DFT results

compound; space group; system; functional; theoretical bandgap energy [eV]
Mo₄Nb₅; P3̄m1; (0001) slab, 8.3 Å thin film; HSE06; 0.00
SrMg2InSn; I4mm; -; HISS; 0.00
Tl4ZnHgSn2S8; P2; -; HSE06; 2.55
GaAl₃Ir₂Zr₂; Cm; -; PBEsol; 0.00
Pd₂Nb; I4/mmm; (110) slab, 9.4 Å thin film; HSEsol; 0.00
Ni₂PtCo₄; Cm; -; v2-sregTM; 0.00
In₃Se₂S₂; C2/m; (110) slab, 3.7 Å thin film; LDA; 0.00
Y3Pt2Ga4; C2/m; (110) surface, 7.9 Å film; r2SCAN; 0.00
Ir₈Mg; I4/mmm; (110) slab, 11.5 Å thin film; HSE06; 0.00
Ti3SnO8; P2; -; evGW0@r²SCAN; 4.40
Sn2Ge2S3Se5; Pm; sheet, 2 layers; r²SCAN+D3(BJ); 0.58
Al2MoO6; P42/mnm; (001) surface, 8.6 Å film; PBEsol; 1.60